First-principles data

rev-vdW-DF2 gives SiOC(CH3)(CHC(CH3)(O)) adsorbed on Rh(100) (remark: this method missed its lab check) a formation energy (against CH4(g), H2O(g), SiH4(g) and H2(g)) of 1.64 eV.

rev-vdW-DF2 predicts that the CH2 adsorbate on the CoSi(100) slab with mixed Co–Si termination and a pre-existing adlayer of 6.8 CH3 units per nm² (1.17 nm² cell) (remark: this method missed its lab check on clean surfaces; the layer rearranges into a higher form than its reference, and a lower one may exist) has a formation energy (against CH4(g) and H2(g)) of 1.52 eV and a change in adsorption energy from the clean surface (positive if weaker) of 0.68 eV.

r2SCAN gives an O vacancy near the interface of SiO2 on the polar faces of Al0.25Ga0.75N (2.6 Å into the amorphous SiO2 from interface 1, the metal face, (0001), of Al0.25Ga0.75N against SiO2, at a site bonded to 2 Si, Fermi level at the VBM of Al0.25Ga0.75N, against O2 molecules) (remark: one site in one model; not checked against measurements) a formation energy (charge +2) of 3.49 eV, a formation energy (charge +1) of 4.70 eV and a formation energy (charge 0) of 5.10 eV.

r2SCAN+rVV10//rev-vdW-DF2 predicts that HCO adsorbed on Ru(0001) precovered with 5.9 CO per nm² (1.02 nm² cell) (remark: the same calculation in rev-vdW-DF2 missed its lab check on clean surfaces; an adsorbed state may be short-lived) has a formation energy (against CH4(g), H2O(g) and H2(g)) of 1.34 eV and a change in adsorption energy from the clean surface (positive if weaker) of 0.11 eV.

rev-vdW-DF2 gives CH on Si-terminated tetragonal WSi2(112) in the presence of preadsorbed fluorine (4.8 × 10¹⁴ atoms/cm²) (1.24 nm² cell) (remark: this method missed its lab check on clean surfaces) a formation energy (against CH4(g) and H2(g)) of 0.83 eV.

HSE06 predicts that interstitial O near the interface of SiO2 on Si0.5Ge0.5(001) strained to Si (0.9 Å into the Si0.5Ge0.5 from interface 2, bonded to 2 Si at charge 0, bonded to 2 Si at charge -2, Fermi level at the VBM of Si0.5Ge0.5, against O2 molecules) (remark: one site in one model; the defect moves or rebonds away from this site; not checked against measurements) has a formation energy (charge 0) of -3.68 eV.

rev-vdW-DF2 gives C2H5 adsorbed on Ir(111) with an Cl precoverage of 7.8 nm⁻² (1.03 nm² cell) (remark: this method missed its lab check on clean surfaces; the layer rearranges into a higher form than its reference, and a lower one may exist; the search may have missed a lower arrangement of the layer) a formation energy (against CH4(g) and H2(g)) of 1.58 eV and a change in adsorption energy from the clean surface (positive if weaker) of 0.80 eV.

HISS predicts that C interstitial near the nitrided SiO2/4H-SiC interface on the polar faces (0.6 Å into the amorphous SiO2 from interface 2, the C face, (000-1), of 4H-SiC against nitrided SiO2, bonded to 1 C + 3 Si at charge +2, bonded to 1 C + 2 Si at charge -4, Fermi level at the VBM of 4H-SiC, against graphite) (remark: one site in one model; includes a wider rearrangement of the stack; its rebonding leaves an atom further out short of a bond; the defect moves or rebonds away from this site; not converged with the cell's size; not checked against measurements) has a formation energy (charge -3) of 13.76 eV and a formation energy (charge -4) of 18.62 eV.

HISS gives a gallium vacancy near the interface of Al2O3 with the As-terminated (001) surface of In0.5Ga0.5As (8.3 Å into the In0.5Ga0.5As from interface 1, the upper As-terminated (001) face of In0.5Ga0.5As against Al2O3, at a site bonded to 4 As, Fermi level at the VBM of In0.5Ga0.5As, against α-Ga) (remark: one site in one model; the defect moves or rebonds away from this site; not converged with the cell's size; a hybrid's energy for a metal is a doubtful reference; not checked against measurements) a formation energy (charge +1) of 2.83 eV.

HSE06 predicts that interstitial hydrogen in amorphous tin zinc oxide (Sn:Zn = 2:1) (mean over 4 sites with 1 Sn + 1 Zn around the site, Fermi level at the conduction band minimum, against ½H2) (remark: a learned potential made the glass; not checked against measurements) has a formation energy (charge -1, counting only the hydride at -1) of 1.68 eV.

optB88-vdW//rev-vdW-DF2 gives Hf(CH3O)(MeCp)2(CH2) adsorbed on Hf/N-terminated HfN(100) (remark: the same calculation in rev-vdW-DF2 missed its lab check) a formation energy (against Hf(s), CH4(g), H2O(g) and H2(g)) of 8.89 eV.

HSE06 predicts that interstitial H near the interface of SiO2 on relaxed Si0.75Ge0.25(001) (5.8 Å into the amorphous SiO2 from interface 2, bonded to 1 O at charge +1, bonded to 1 Si at charge -1, Fermi level at the VBM of Si0.75Ge0.25, against H2 molecules) (remark: one site in one model; its depth differs with its charge; not checked against measurements) has a formation energy (charge +1) of 1.23 eV and a formation energy (charge -1) of 2.26 eV.

optB88-vdW//rev-vdW-DF2 predicts that adsorbed Al(C2H5) on θ-CuAl2(101) with mixed Al/Cu termination (remark: the same calculation in rev-vdW-DF2 missed its lab check) has a formation energy (against Al(s), CH4(g) and H2(g)) of 0.85 eV.

HSE06 predicts that an As vacancy near the interface of pseudomorphic Al0.25Ga0.75As on GaAs(001) (5.0 Å into the Al0.25Ga0.75As from interface 1, at a site bonded to 1 Al + 3 Ga, Fermi level at the VBM of GaAs, against grey As) (remark: one site in one model; not checked against measurements) has a formation energy (charge +3) of 3.41 eV, a formation energy (charge +2) of 3.45 eV and a formation energy (charge +1) of 3.11 eV.

r2SCAN+rVV10//rev-vdW-DF2 predicts that SiF3 adsorbed on Si-terminated IrSi(011) (axes b < a < c) precovered with 5.1 Cl per nm² (1.57 nm² cell) (remark: the same calculation in rev-vdW-DF2 missed its lab check on clean surfaces) has a formation energy (against HF(g), SiH4(g) and H2(g)) of -4.96 eV and a change in adsorption energy from the clean surface (positive if weaker) of 0.60 eV.

rev-vdW-DF2 gives SiH3SiH2 adsorbed on the Si-terminated Mo3Si(110) surface pre-covered by 5.9 I nm⁻² (1.35 nm² cell) (remark: this method missed its lab check on clean surfaces) a formation energy (against SiH4(g) and H2(g)) of 0.00 eV.

r2SCAN+rVV10//rev-vdW-DF2 gives Al(C2H5)3I adsorbed on Al-terminated D023-ZrAl3(110) (remark: the same calculation in rev-vdW-DF2 missed its lab check) a formation energy (against Al(s), CH4(g), HI(g) and H2(g)) of 1.99 eV.

r2SCAN+rVV10//rev-vdW-DF2 predicts that the RuCl(CO)2 adsorbate on the Al/Ru-terminated RuAl(110) facet (remark: the same calculation in rev-vdW-DF2 missed its lab check; the slab's lower magnetic state isn't used) has a formation energy (against Ru(s), CH4(g), H2O(g), HCl(g) and H2(g)) of 1.30 eV.

optB88-vdW//rev-vdW-DF2 gives SiH2Cl adsorbed on the I-precovered Si-terminated C54-TiSi2(111) surface (5.9 I/nm²) (1.36 nm² cell) (remark: the same calculation in rev-vdW-DF2 missed its lab check on clean surfaces; the layer has a lower arrangement that the search missed) a formation energy (against SiH4(g), HCl(g) and H2(g)) of -0.89 eV and a change in adsorption energy from the clean surface (positive if weaker) of 0.46 eV.

r2SCAN predicts that Sn on Ga's site near the interface of amorphous Al2O3 on amorphous InGa3Zn2O8 (1.1 Å into the amorphous InGa3Zn2O8 from interface 1, at a site bonded to 4 O, Fermi level at the VBM of amorphous InGa3Zn2O8, against grey Sn and α-Ga) (remark: one site in one model; not checked against measurements) has a formation energy (charge +1) of -0.64 eV.

HSE06 gives a Ga-site vacancy close to the HfO2/GaN(0001) interface (6.1 Å into the GaN from interface 1, the Ga face, (0001), of GaN against HfO2, at a site bonded to 4 N, Fermi level at the VBM of GaN, against α-Ga) (remark: one site in one model; the defect moves or rebonds away from this site; a hybrid's energy for a metal is a doubtful reference; not checked against measurements) a formation energy (charge +4) of 4.45 eV, a formation energy (charge +3) of 4.76 eV and a formation energy (charge +2) of 5.88 eV.

RPBE//rev-vdW-DF2 gives C2H5 on Cp-precovered Mo(110) (2.3 Cp/nm²) (1.75 nm² cell) (remark: the same calculation in rev-vdW-DF2 missed its lab check on clean surfaces) a formation energy (against CH4(g) and H2(g)) of 1.74 eV.

r2SCAN predicts that interstitial F in amorphous Ga-Zn oxide (Ga:Zn = 2:1) (at a site where it rests at charge -1 as a fluoride ion, with F bonded to Zn at 2.05 Å, Zn at 2.09 Å, Zn at 2.29 Å, Zn at 2.33 Å, Fermi level at the conduction band minimum, against ½F2) (remark: a learned potential made the glass; not checked against measurements; one site in one model; includes a lasting rearrangement of the glass) has a formation energy (charge -1) of -3.78 eV.

r2SCAN+rVV10 gives Mo_Al near the interface of monolayer MoS2 capped with amorphous Al2O3 (2.3 Å into the amorphous Al2O3 from interface 1, at a site bonded to 4 O, Fermi level at the VBM of monolayer MoS2, against bcc Mo and fcc Al) (remark: one site in one model; includes a wider rearrangement of the stack; not converged with the cell's size; not checked against measurements) a formation energy (charge +3) of 2.31 eV and a formation energy (charge +2) of 2.70 eV.